Simulation summary

In3AlP4 (P-43m), Si on Al's site, in the growth that favours it most; r2SCAN with HSE06 band edges; defect formation energy ΔH_D,q (q = +1, E_F = E_V): -0.86 eV; defect formation energy ΔH_D,q (q = 0, E_F = E_V): 1.13 eV; defect formation energy ΔH_D,q (q = -1, E_F = E_V): 3.72 eV
tetragonal TiSnO4 (I41md), Sn-on-Ti antisite defect, at the chemical potential limit most favorable to the defect; r2SCAN with HSE06 band edges (remark: Its formation energy is below zero at every Fermi level, so either the crystal takes up this defect in bulk, or a competing phase that would limit it isn't listed); defect formation energy ΔH_D,q (q = 0, E_F = E_V): -0.20 eV
triclinic cadmium pyroborate (Cd2B2O5) (P-1), O self-interstitial, at the chemical potential limit most favorable to the defect; r2SCAN with HSE06 band edges; defect formation energy ΔH_D,q (q = +1, E_F = E_V): 1.65 eV; defect formation energy ΔH_D,q (q = 0, E_F = E_V): 2.59 eV; defect formation energy ΔH_D,q (q = -1, E_F = E_V): 4.54 eV; defect formation energy ΔH_D,q (q = -2, E_F = E_V): 6.49 eV
tetragonal Mg2SnSiAs4 (I-4), missing As atom, at the chemical potential limit most favorable to the defect; r2SCAN+rVV10 with HSE06 band edges; defect formation energy ΔH_D,q (q = +3, E_F = E_V): 1.86 eV; defect formation energy ΔH_D,q (q = +2, E_F = E_V): 1.69 eV; defect formation energy ΔH_D,q (q = +1, E_F = E_V): 1.52 eV; defect formation energy ΔH_D,q (q = 0, E_F = E_V): 2.31 eV; defect formation energy ΔH_D,q (q = -1, E_F = E_V): 3.36 eV
BaSi4O9 (P-6c2), N on O's site, site 6k at 0.4 0.26 0.25, in the growth that favours it most; r2SCAN with HSE06 band edges; defect formation energy ΔH_D,q (q = +1, E_F = E_V): 2.14 eV; defect formation energy ΔH_D,q (q = 0, E_F = E_V): 2.45 eV; defect formation energy ΔH_D,q (q = -1, E_F = E_V): 4.56 eV
monoclinic CdSiAsP (Cc), P-on-As antisite defect, at the chemical potential limit most favorable to the defect; r2SCAN with HSE06 band edges; defect formation energy ΔH_D,q (q = 0, E_F = E_V): 0.03 eV
KF·2H2O (Pmc21), Ba on K's site, in the growth that favours it most; r2SCAN+rVV10 with HSE06 band edges (remark: further charges may be stable); defect formation energy ΔH_D,q (q = +1, E_F = E_V): -3.00 eV
orthorhombic yttrium sulfide (Y2S3) (Pnma), missing Y atom, 4c site (0.19, 0.25, 0.5), most favorable growth conditions for this defect; r2SCAN with HSE06 band edges (remark: further charges may be stable); defect formation energy ΔH_D,q (q = +1, E_F = E_V): 1.34 eV; defect formation energy ΔH_D,q (q = -1, E_F = E_V): 3.28 eV; defect formation energy ΔH_D,q (q = -3, E_F = E_V): 5.02 eV